Computed values

compound, space group, case, method, remark, result
diamond cubic Si, Fd3̄m, "Zn(Si), N↑ − N↓ equivalent to 2 μB at q = 0 and 1 μB at q = -1", HISS, "the spin is unsure; from an extrapolated curve; such barriers missed their lab check, and real ones can be far lower", "classical thermal barrier for electron capture from the 1D configuration-coordinate model, starting charge state 0 0.62 eV; hole capture barrier E_b (classical, CCD, initial charge state q = -1) 0.19 eV"
monoclinic HfO₂, -, "Oᵢ, N↑ − N↓ equivalent to 0 μB at q = 0 and 1 μB at q = -1", HSE06, "a lower electronic state was found; one charge is never the lowest (negative U); the carrier changes its orbital on the way; one vibration describes it poorly; from an extrapolated curve; such barriers missed their lab check, and real ones can be far lower", "classical thermal barrier for electron capture from the 1D configuration-coordinate model, starting charge state 0 0.11 eV; electron capture barrier from Marcus theory (initial charge state 0) 0.03 eV"
beta-Ga2O3, C2/m, "Li on Ga's site, on the Ga site with 6 O neighbours at a mean 2.00 Å, net spin 1 μB at charge -1 and 0 μB at charge -2, in a metastable form at charge -1", r2SCAN, "the host also self-traps holes; from an extrapolated curve; such barriers missed their lab check, and real ones can be far lower", "hole capture barrier E_b (classical, CCD, initial charge state q = -2) 0.05 eV"
2H-AlN, -, "Ge(Al), N↑ − N↓ equivalent to 0 μB at q = +1 and 1 μB at q = 0", DD-r²SCAN, "one charge is never the lowest (negative U); from an extrapolated curve; such barriers missed their lab check, and real ones can be far lower", "classical thermal barrier for electron capture from the 1D configuration-coordinate model, starting charge state +1 0.07 eV; electron capture barrier from Marcus theory (initial charge state +1) 0.08 eV"
α-Al2O3, R-3c, "P on O's site, net spin 1 μB at charge +2 and 0 μB at charge +1, in a metastable form at charge +1", HSE06, "one charge is never the lowest (negative U); from an extrapolated curve; such barriers missed their lab check, and real ones can be far lower", "hole capture barrier E_b (classical, CCD, initial charge state q = +1) 0.49 eV"
InGaZnO4, P2/m, "N on O's site, with its cations ordered, on the O site with 3 In + 1 Zn neighbours at a mean 2.12 Å, net spin 0 μB at charge +5 and 1 μB at charge +4", HSE06, "it has rearranged away from the named sites; an unsure charge correction; from an extrapolated curve; such barriers missed their lab check, and real ones can be far lower", "classical thermal barrier for electron capture from the 1D configuration-coordinate model, starting charge state +5 0.23 eV"
α-GaN, -, "nearest-neighbor Sc(Ga)–V(Ga) pair, N↑ − N↓ equivalent to 3 μB at q = 0 and 2 μB at q = -1", HISS, "the spin is unsure; from an extrapolated curve; such barriers missed their lab check, and real ones can be far lower", "classical thermal barrier for electron capture from the 1D configuration-coordinate model, starting charge state 0 0.83 eV; hole capture barrier E_b (classical, CCD, initial charge state q = -1) 0.46 eV"
monoclinic ZrO₂, P2₁/c, "Si(Zr), μ_tot(q = +1) = 1 μB, μ_tot(q = 0) = 0 μB, q = +1 in a metastable atomic configuration", HISS, "such barriers missed their lab check, and real ones can be far lower", "classical thermal barrier for electron capture from the 1D configuration-coordinate model, starting charge state +1 1.63 eV; electron capture barrier from Marcus theory (initial charge state +1) 1.99 eV"
4H-SiC, P63mc, "B on C's site, on the quasi-cubic site of C, net spin 2 μB at charge +1 and 1 μB at charge 0", DD-r²SCAN, "such barriers missed their lab check, and real ones can be far lower", "hole capture barrier E_b (classical, CCD, initial charge state q = 0) 0.00 eV; Marcus activation energy for hole capture by the defect in charge state 0 0.01 eV"
beta-Si3N4, P63/m, "interstitial Si, net spin 0 μB at charge -2 and 1 μB at charge -3", r2SCAN, "a lower electronic state was found; the carrier changes its orbital on the way; one vibration describes it poorly; from an extrapolated curve; such barriers missed their lab check, and real ones can be far lower", "classical thermal barrier for electron capture from the 1D configuration-coordinate model, starting charge state -2 0.05 eV"
low quartz (SiO₂), -, "Te(O), μ_tot(q = +2) = 2 μB, μ_tot(q = +1) = 1 μB, q = +1 in a metastable atomic configuration", HSE06, "such barriers missed their lab check, and real ones can be far lower", "hole capture barrier E_b (classical, CCD, initial charge state q = +1) 0.31 eV; Marcus activation energy for hole capture by the defect in charge state +1 0.36 eV"
bixbyite In₂O₃, -, "Cr(In), on In bonded to 6 O at 2.19 Å on average, magnetization 1 μB per cell at charge +2 and 2 μB per cell at charge +1", HSE06, "such barriers missed their lab check, and real ones can be far lower", "classical thermal barrier for electron capture from the 1D configuration-coordinate model, starting charge state +2 0.10 eV; electron capture barrier from Marcus theory (initial charge state +2) 0.15 eV"